First-principles data

splitting of SiH(CH3)3* into SiH(CH3)2* and CH3* on the (0001) face of ruthenium with preadsorbed chlorine at 5.9 × 10¹⁴ cm⁻², 1.02 nm² cell | harmonic transition-state theory on rev-vdW-DF2 (remark: this method missed its lab check on clean surfaces' barriers; the barrier may be too high, as the path starts above the reactants' lowest state; only an estimate, as no saddle converged; may be too fast, as any rise to the separated fragments isn't counted) | log10 of the forward rate constant in s⁻¹ (200 °C) 3.9 | log10 of the forward rate constant in s⁻¹ (300 °C) 5.1 | log10 of the forward rate constant in s⁻¹ (400 °C) 6.0
acac dissociation from adsorbed Rh(acac)(CO)2 into Rh(CO)2* + acac* on Al-precovered Rh(211) (5.6 Al/nm²), 1.78 nm² cell, acac: acetylacetonate | harmonic transition-state theory on rev-vdW-DF2 (remark: this method missed its lab check on clean surfaces' barriers; it may split as it lands; the barrier may be too high, as the path starts above the reactants' lowest state; may be too fast, as any rise to the separated fragments isn't counted; further bonds break past the saddle) | log10 of the forward rate constant in s⁻¹ (200 °C) -4.2 | log10 of the forward rate constant in s⁻¹ (300 °C) -0.9 | log10 of the forward rate constant in s⁻¹ (400 °C) 1.4
reaction Ir(C2H4)2(Cp)* → Ir(cyclo[CCHCHCHCH])(C2H4)2* + H* on Ir(211) | harmonic transition-state theory on optB88-vdW//rev-vdW-DF2 (remark: the same calculation in rev-vdW-DF2 missed its lab check on barriers; an adsorbate's ring lies on the surface, and has nearly left its metal; the barrier may be far too high, as the path may not begin at the reactant's lowest pose; it probably has a faster way to split) | log10 of the forward rate constant in s⁻¹ (200 °C) -0.7 | log10 of the forward rate constant in s⁻¹ (300 °C) 1.4 | log10 of the forward rate constant in s⁻¹ (400 °C) 3.0 | log10 of the backward rate constant in s⁻¹ (300 °C, per site at unit coverages) -5.0